ordered SnS1.25Se0.75, 2D form, +1% uniaxial strain in its plane, at right angles to a shortest lattice vector
functional: HSEsol
calculated energy band gap: 1.72 eV